First-principles data

crystal  space group  method  result
monoclinic Zr(SeO₃)₂ (zirconium selenite)  #14  r²SCAN+rVV10  volume 15.4 Å³ per atom
hexagonal KZr₅N₆  #187  DFT (r2SCAN)  density 6.11 g/cm³; energy above competing phases 15 meV/atom; cohesive energy 6.57 eV/atom; states at Fermi level 0.19 per eV per atom